bare W(110) surface, (cyclopentadienyl)tris(dimethylamido)hafnium adsorbed on a full inhibitor layer of ethanethiol (bound by EtSH → C2H5S* + ½ H2; 6.1 per nm²), less one molecule per cell,, slab cell with a surface area of 1.48 nm²
functional: optB88-vdW//r2SCAN+rVV10
remark: not checked against measurements
adsorption energy of the intact molecule, negative when bound: -0.59 eV

the gas-phase dissociative electron attachment e⁻ + ScCl3(CO) → ScCl2(CO) + Cl⁻
functional: CCSD(T)//ωB97X-D3(BJ)
remark: not checked against measurements
thermodynamic threshold energy at 0 K: 1.57 eV

Pca2₁ HfO2 with Sc on 12.5% and Ta on 12.5% of the cation sites, cell relaxed to zero stress, single Hf24Sc4Ta4O64 SQS, all units switched together through Pbcm, oxygen penetrating the cation planes
functional: r2SCAN+rVV10
transition-state cell volume normalised by the number of cation sites: 32.03 Å³
theoretical band gap (at the transition state): 4.03 eV

the gas-phase dissociative electron attachment e⁻ + GaMe(SH) → GaMe + SH⁻
functional: ωB97M-V//ωB97X-D3(BJ)
remark: not checked against measurements
thermodynamic threshold energy at 0 K: -0.29 eV

amorphous Si3N4 with 4.3 NH2 and 4.3 NH per nm², etch step (*N)3Si(NH2) + H2O(g) → (*N)2Si(NH2)(OH) + *NH (H2O breaking the Si-N back bond), at the Si that starts bonded to N at 1.73, N at 1.73, N at 1.79 and N at 1.79 Å, whose 1.79 Å bond breaks, 1.16 nm² cell
functional: r2SCAN+rVV10
remark: its edge-sharing tetrahedra may be unusually reactive; one patch of a glass that a learned potential made; one site of one small amorphous model; the surface is metastable, as it has a lower form
zero-point energy difference, product minus isolated reactants: 0.13 eV

magnesium and vanadium co-doped AlN, rocksalt phase, at 16.7% and 8.33% of the cation sites, respectively, fully relaxed, single Al36Mg8V4N48 SQS
functional: r2SCAN+rVV10
remark: this method missed its lab check
energy relative to the wurtzite phase: 197.5 meV per formula unit

electron-impact ion-pair formation of Sb⁺ and S⁻ from gas-phase SbS
functional: PBE0-D3(BJ)//ωB97X-D3(BJ)
remark: not checked against measurements; an atom's spin-orbit lowering may be too small
thermodynamic threshold energy at 0 K: 10.32 eV

CH2C(a) → CHC(a) + H(a) on HfN(100)-Hf/N
functional: RPBE//rev-vdW-DF2
remark: not checked against measurements; the program warned about an electronic state
reaction energy with each species adsorbed separately: -0.42 eV

reaction SiF(SH)⁺(g) → SiF⁺(g) + SH(g)
functional: ωB97M-V//ωB97X-D3(BJ)
remark: not checked against measurements
fragmentation energy at 0 K: 1.55 eV

parallel bilayer of H-MoTe2 in AbA AbA stacking, layers pressed together at 1 GPa, registry given from bottom to top, anions as capital letters
functional: rev-vdW-DF2
remark: not checked against measurements; sensitive to the choice of valence shells
generalised stacking-fault enthalpy measured from the AbA BcB registry: 139.79 meV per unit cell
interlayer spacing d (between the facing atomic planes): 3.997 Å

bare RuAl(110), C atom (bonded to 3 C, and to Ru of the surface) of intact adsorbed Ru(EtCp)2, coverage 1.00 per nm²
functional: r2SCAN ΔSCF on r2SCAN+rVV10 geometries
remark: its lab check passed, but had no case like this; partly dissociated, with a bond stretched by over 18%; at best metastable, as a reacted form is lower
C 1s core-level binding energy relative to EF (calibrated against one experimental peak): 284.34 eV

clean Ge(001)-2×1, strained by +1.5% in its plane, reaction SiH4(g) → SiH3* + H* (dissociative adsorption) at the two atoms of one dimer (bare Ge and bare Ge), 2.64 nm² cell
functional: HSE06-D3(BJ)//r2SCAN+rVV10
remark: r2SCAN+rVV10 missed its lab check on barriers
transition-state energy relative to the adsorbed state: 0.64 eV
transition-state energy relative to the separated reactants: 0.17 eV
backward reaction barrier: 1.76 eV
overall barrier height, largest energy difference between any state and a later, higher one: 0.64 eV

perovskite CaTiO3 with 5 Zr for Ti in 8 formula units, one quasi-random cell, stress-free, space group P1, pseudocubic axes a ≤ b ≤ c, single domain at 0 K and fixed strain
functional: PBEsol
remark: the same calculation in r2SCAN+rVV10 missed its lab check; the cell is polar, so this may be a frozen ferroelectric's response; r2SCAN+rVV10 overestimates undoped CaTiO3's permittivity
orientationally averaged static dielectric constant: 47.7
total (electronic + ionic) dielectric constant along a: 49.1
b-axis static dielectric constant: 56.5
static relative permittivity along the c axis: 37.5

gaseous In(dmae)3, dmae: 2-dimethylaminoethoxo
functional: PBE0-D3(BJ)
total dipole moment: 3.23 D
HOMO eigenvalue: -6.14 eV
theoretical HOMO–LUMO gap: 5.85 eV
E_ZPVE: 1141.5 kJ/mol
standard molar entropy S°_m(298 K): 663 J/(mol K)
ω of the strongest IR band (harmonic): 2990 cm^-1

vitreous SiO2, reaction Si-O + H2 → Si-H + H-O of one molecule with one Si-O bond, site selected for a low-lying product state, Si–O distance 1.64 Å, first shell of 4 O for the attacked Si and 2 Si for the leaving O, Si–O–Si = 157°
functional: r2SCAN+rVV10
remark: this method missed its lab check on reaction energies; a learned potential made the glass
reaction Gibbs energy at 25 °C and 1 bar partial pressure of each gas: 0.80 eV
reaction Gibbs energy at 400 °C and 1 bar partial pressure of each gas: 1.24 eV
reaction Gibbs energy at 900 °C and 1 bar partial pressure of each gas: 1.82 eV

aluminium oxide, primary knock-on aluminum atom, α-Al2O3 structure type, 6 coordinating O atoms, supercell of 190 atoms at 0 K, launched along [1 -0.1 -0.9 0.02] with 88.7 eV of kinetic energy, 42° from the vector to a coordinating atom, Al atom 2.8 Å ahead lying 0.5 Å off the recoil line, individual trajectory
functional: r2SCAN molecular dynamics
ΔE_pot at 35.67 fs (relative to the pristine crystal): 48.13 eV
ΔE_pot at 53.36 fs (relative to the pristine crystal): 60.99 eV
ΔE_pot at 80.46 fs (relative to the pristine crystal): 52.41 eV
ΔE_pot at 120.91 fs (relative to the pristine crystal): 42.32 eV
ΔE_pot at 181.57 fs (relative to the pristine crystal): 33.44 eV
ΔE_pot at 272.38 fs (relative to the pristine crystal): 27.85 eV

gaseous ZrF4(NCMe), name: (acetonitrile)tetrafluorozirconium
functional: ωB97M-V//ωB97X-D3(BJ)
root-mean-square (RMS) radius of the orbital occupied by the extra electron in the geometry-optimized anion: 1.9 Å

gas-phase electron-impact dissociative ionization Al(CF3)Cl + e⁻ → Cl⁺ + Al(CF3) + 2e⁻
functional: PBE0-D3(BJ)//ωB97X-D3(BJ)
remark: not checked against measurements
thermodynamic threshold energy at 0 K: 16.52 eV

RuBr3 (space group P63/mcm)
functional: r2SCAN+rVV10//rev-vdW-DF2
remark: not checked against measurements; has imaginary modes; open d shells are described poorly without a U
formation energy from the elements (from solid Ru and Br₂ gas): -0.64 eV/atom

an SnS-type monolayer of SnS, at -1% biaxial strain, in a form with no polar shift, on the polar form's lattice
functional: r²SCAN
remark: not checked against measurements
total energy minus that of the polar form: 196.36 meV per 4-atom cell

gas-phase dissociative electron attachment e⁻ + nBu → 1-C4H8 + H⁻, parent molecule: butyl radical
functional: PBE0-D3(BJ)//ωB97X-D3(BJ)
remark: not checked against measurements
thermodynamic threshold energy at 0 K: 0.92 eV

one antimony atom incorporated on the niobium sublattice of NbSi2 at 0.7 Å below the silicon-terminated (10-12) face, Sb displaced from the lattice site after relaxation
functional: r2SCAN+rVV10 on rescaled rev-vdW-DF2 geometries
remark: the same calculation in rev-vdW-DF2 missed its lab check on pure metals
formation energy of substitutional Sb at the Nb site relative to SbH3(g) − 3/2 H2(g) and Nb(s): 0.12 eV

initially bare Ni(111), after adsorbing 4.8 Cl per nm², 0.62 nm² cell
functional: RPBE//r2SCAN+rVV10
remark: its electronic state is in doubt; r2SCAN+rVV10 missed its lab check on level shifts
electronic work function: 4.93 eV
Φ(modified) − Φ(unmodified): 0.01 eV

gaseous SF, name: sulfur monofluoride
functional: ωB97M-V//ωB97X-D3(BJ)
S 3p character of the excess-electron orbital in the relaxed anion: 91 %
F 2p character of the excess-electron orbital in the relaxed anion: 8 %
root-mean-square (RMS) radius of the orbital occupied by the extra electron in the geometry-optimized anion: 1.4 Å

ligand-loss step on N/Ti-terminated TiN(100) (Ti(CH3CH(CH3)O)(NH3)* → Ti(NH3)* + CH3CH(CH3)O*)
functional: harmonic transition-state theory on RPBE//rev-vdW-DF2
log₁₀ of the forward rate constant kf (s⁻¹) at 200 °C: 1.1
log₁₀ of the forward rate constant kf (s⁻¹) at 300 °C: 3.0
log₁₀ of the forward rate constant kf (s⁻¹) at 400 °C: 4.3

zinc blende gallium(III) phosphide, Au-for-Ga substitution, total magnetic moment 1 μB for q = -1 and 0 μB for q = -2
functional: r²SCAN
mass-weighted lattice relaxation ΔQ between the -1 and -2 charge states: 1.89 amu^½ Å
maximum atomic displacement between charge states -1 and -2: 0.07 Å

Pt_4 on one layer of hexagonal BN (h-BN), most favorable stacked or standing-up configuration
functional: r2SCAN+rVV10
shortest Pt-Pt distance in the cluster: 2.50 Å
d_min to surface N: 2.22 Å
cluster charge by Bader (QTAIM) partitioning: -0.10 e
net spin magnetization of the cluster by Hirshfeld partitioning: 2.0 μB
adhesion energy relative to the free cluster frozen in its supported geometry (positive = bound): 2.82 eV

MoS2 monolayer after replacement of 5.7 S/nm² with 2 O per S, A = 1.40 nm² per surface cell
functional: r2SCAN+rVV10
remark: a rebuilt layer, which a real surface needn't reach
mean net atomic charge (Bader) of added O with 3 Mo neighbours: -1.02 e
mean O-Mo bond distance for added O coordinated to 3 Mo: 2.075 Å

amorphous In-Ga-Zn oxide (In:Ga:Zn = 5:1:3), O atom (bonded to 1 In, 1 Ga and 2 Zn; to 1 Ga and 2 Zn without the defect; 2.50 Å from the defect) at interstitial H (charge -1; as H on metal; nearest metals Zn at 1.7 Å, Zn at 1.8 Å, Zn at 1.9 Å, In at 3.3 Å and In at 3.3 Å)
functional: LAK on r2SCAN geometries
remark: such values missed their lab check; a learned potential made the glass; usually not the lowest form at this charge
C_Q(¹⁷O): 2.89 MHz

phosphorus–vanadium neutral-atom pair in isolation, lowest-lying state found, measured from the free-atom dissociation limit
functional: scalar-relativistic CCSD(T)
remark: not checked against measurements
interatomic potential at 1 Å: 66.14 eV
interatomic potential at 1.2 Å: 25.91 eV
interatomic potential at 1.3 Å: 16.18 eV
interatomic potential at 1.4 Å: 9.643 eV
interatomic potential at 1.5 Å: 4.903 eV
interatomic potential at 1.6 Å: 1.708 eV

amorphous InGaZnO_x (In/Ga/Zn molar ratio 3/1/1), O atom (bonded to 3 In and 1 Zn at 1.98 to 2.46 Å), non-defective cell, melt-quench realization 3
functional: r2SCAN with semicore states
remark: such values missed their lab check; a learned potential made the glass
C_Q(¹⁷O): 2.74 MHz

amorphous InGaZnO_x (In/Ga/Zn molar ratio 1/1/2), Zn atom (bonded to 3 O; to 4 O without the defect; 3.23 Å from the defect) at an O vacancy (charge 0; the missing O was bonded to 1 In, 1 Ga and 2 Zn; nearest metals Zn at 1.6 Å, In at 1.9 Å, Zn at 2.3 Å, Ga at 2.5 Å and Zn at 3.2 Å)
functional: r²SCAN
remark: not checked against measurements; a learned potential made the glass; it may ionize in a larger cell; includes a lasting rearrangement of the glass; with the core hole its sign may differ
Zn 1s BE shift (initial state only) vs. mean Zn BE of the defect-free film: 0.83 eV
Zn 1s binding energy shift without final-state effects, relative to the same atom in the absence of the defect: 0.67 eV